{"formula": "InPtPd", "sg": "#12", "xc": "r²SCAN", "density [g cm⁻³]": 13.88, "energy relative to competing phases [meV atom⁻¹]": 23, "E_coh [eV per atom]": 4.58, "Fermi-level density of states [per eV per atom]": 0.29}
{"formula": "Ti2Nb2CuZn", "sg": "P4mm", "xc": "r²SCAN", "density [g cm⁻³]": 7.15, "E_coh [eV per atom]": 4.68, "Fermi-level density of states [per eV per atom]": 0.852}
{"formula": "Cd3HgNa8Br16", "sg": "#6", "xc": "r2SCAN+rVV10", "density [g cm⁻³]": 4.27, "energy relative to competing phases [meV atom⁻¹]": 33, "E_coh [eV per atom]": 2.73}
{"formula": "Pd8Ra3", "sg": "#160", "xc": "r²SCAN", "density [g cm⁻³]": 9.95, "energy relative to competing phases [meV atom⁻¹]": 60, "E_coh [eV per atom]": 3.76, "Fermi-level density of states [per eV per atom]": 0.58}
{"formula": "BiPO4", "sg": "Cmcm", "xc": "r²SCAN", "density [g cm⁻³]": 5.89, "E_coh [eV per atom]": 4.86, "experiment": "BiPO4 (P21/m): density 6.323 g/cm³"}
{"formula": "Al2Ir2Ca", "sg": "#129", "xc": "GGA-PBE", "density [g cm⁻³]": 8.63, "E_coh [eV per atom]": 5.44, "Fermi-level density of states [per eV per atom]": 0.35}
{"formula": "Th2HgPbN2", "sg": "#99", "xc": "r²SCAN", "density [g cm⁻³]": 10.62, "energy relative to competing phases [meV atom⁻¹]": 0, "E_coh [eV per atom]": 5.45, "Fermi-level density of states [per eV per atom]": 0.30}
{"formula": "AuRaSb", "sg": "#194", "xc": "r2SCAN+rVV10", "density [g cm⁻³]": 9.28, "energy relative to competing phases [meV atom⁻¹]": -121, "E_coh [eV per atom]": 3.73, "Fermi-level density of states [per eV per atom]": 0.03}
{"formula": "LiAlSe2", "sg": "Pna21", "xc": "r²SCAN", "density [g cm⁻³]": 3.42, "energy relative to competing phases [meV atom⁻¹]": -101, "E_coh [eV per atom]": 3.82}
{"formula": "Ni4CsS4", "sg": "#166", "xc": "GGA-PBE", "density [g cm⁻³]": 4.20, "E_coh [eV per atom]": 4.09, "Fermi-level density of states [per eV per atom]": 0.66}
{"formula": "Mo6ZnS8", "sg": "#1", "xc": "r²SCAN", "density [g cm⁻³]": 5.40, "energy relative to competing phases [meV atom⁻¹]": 18, "E_coh [eV per atom]": 4.71, "Fermi-level density of states [per eV per atom]": 0.59}
{"formula": "SnTi3H", "sg": "#221", "xc": "r2SCAN+rVV10", "density [g cm⁻³]": 6.10, "energy relative to competing phases [meV atom⁻¹]": -20, "E_coh [eV per atom]": 4.58, "Fermi-level density of states [per eV per atom]": 0.93}
{"formula": "Ga3Ni3MnSi2", "sg": "#8", "xc": "r²SCAN", "density [g cm⁻³]": 7.23, "energy relative to competing phases [meV atom⁻¹]": 134, "E_coh [eV per atom]": 4.19, "Fermi-level density of states [per eV per atom]": 0.39}
{"formula": "WUO6", "sg": "#75", "xc": "r²SCAN", "density [g cm⁻³]": 6.88, "energy relative to competing phases [meV atom⁻¹]": 31, "E_coh [eV per atom]": 6.55}
{"formula": "NiBaAs", "sg": "#62", "xc": "GGA-PBEsol", "density [g cm⁻³]": 6.39, "Fermi-level density of states [per eV per atom]": 0.81}
{"formula": "Ni2LuHo2", "sg": "#12", "xc": "r²SCAN", "density [g cm⁻³]": 9.62, "energy relative to competing phases [meV atom⁻¹]": 2, "Fermi-level density of states [per eV per atom]": 0.70}
{"formula": "AlOBr", "sg": "#29", "xc": "r2SCAN+rVV10", "density [g cm⁻³]": 3.42, "energy relative to competing phases [meV atom⁻¹]": 29, "E_coh [eV per atom]": 5.09}
{"formula": "AlGaCu2Mg2", "sg": "#40", "xc": "r²SCAN", "density [g cm⁻³]": 4.93, "energy relative to competing phases [meV atom⁻¹]": -8, "E_coh [eV per atom]": 3.17, "Fermi-level density of states [per eV per atom]": 0.19}
{"formula": "SnPdMg", "sg": "#62", "xc": "r²SCAN", "density [g cm⁻³]": 7.05, "energy relative to competing phases [meV atom⁻¹]": 31, "E_coh [eV per atom]": 3.54, "Fermi-level density of states [per eV per atom]": 0.23}
{"formula": "Y2LiCsO4", "sg": "#194", "xc": "r²SCAN", "density [g cm⁻³]": 5.19, "E_coh [eV per atom]": 5.69}
{"formula": "Pt2ThBa", "sg": "#59", "xc": "r²SCAN", "density [g cm⁻³]": 11.49, "energy relative to competing phases [meV atom⁻¹]": -3, "E_coh [eV per atom]": 5.94, "Fermi-level density of states [per eV per atom]": 0.67}
{"formula": "WIn6O12", "sg": "#148", "xc": "r²SCAN", "density [g cm⁻³]": 7.55, "energy relative to competing phases [meV atom⁻¹]": 7, "E_coh [eV per atom]": 4.91}
{"formula": "Cu4LaK", "sg": "#191", "xc": "GGA-PBE", "density [g cm⁻³]": 5.07, "energy relative to competing phases [meV atom⁻¹]": 179, "E_coh [eV per atom]": 3.16, "Fermi-level density of states [per eV per atom]": 0.37}
{"formula": "InAsO4·H2O", "sg": "#2", "xc": "r²SCAN", "density [g cm⁻³]": 4.56, "energy relative to competing phases [meV atom⁻¹]": -13, "E_coh [eV per atom]": 4.11, "experiment": "InAsO4(H2O) (triclinic): density 4.598 g/cm³ (calculated from X-ray cell)"}
{"formula": "defect chalcopyrite Al2HgSe4", "xc": "r2SCAN+rVV10", "density [g cm⁻³]": 5.30, "energy relative to competing phases [meV atom⁻¹]": -33, "E_coh [eV per atom]": 3.53, "experiment": "Al2HgSe4 (spinel, Fd-3m): density 6.06 g/cm³ (metastable high-pressure phase, X-ray density)"}
{"formula": "SnGa2InAu2", "sg": "#160", "xc": "r2SCAN+rVV10", "density [g cm⁻³]": 9.86, "energy relative to competing phases [meV atom⁻¹]": 46, "E_coh [eV per atom]": 3.46, "Fermi-level density of states [per eV per atom]": 0.33}
{"formula": "VNbCs2O6", "sg": "#26", "case": "ISPIN = 1", "xc": "r²SCAN", "density [g cm⁻³]": 4.16, "E_coh [eV per atom]": 5.54}
{"formula": "ZrLi2N2", "sg": "#164", "xc": "r²SCAN", "density [g cm⁻³]": 4.38, "energy relative to competing phases [meV atom⁻¹]": -114, "E_coh [eV per atom]": 5.00}
{"formula": "Mo2ScCsO8", "sg": "#164", "xc": "r²SCAN", "density [g cm⁻³]": 3.47, "energy relative to competing phases [meV atom⁻¹]": -27, "E_coh [eV per atom]": 5.82}
{"formula": "MgPdAs", "sg": "Pnma", "xc": "GGA-PBE", "density [g cm⁻³]": 6.44, "energy relative to competing phases [meV atom⁻¹]": 15, "E_coh [eV per atom]": 3.26, "Fermi-level density of states [per eV per atom]": 0.40}
{"formula": "PbFCl-type BaBrF", "xc": "r2SCAN+rVV10", "density [g cm⁻³]": 5.24, "energy relative to competing phases [meV atom⁻¹]": -70, "E_coh [eV per atom]": 5.01, "experiment": "density 4.96 g/cm³ (291 K)"}
{"formula": "Os6B6H", "sg": "P31m", "case": "no spin", "xc": "r²SCAN", "density [g cm⁻³]": 15.81, "E_coh [eV per atom]": 6.92, "Fermi-level density of states [per eV per atom]": 0.21}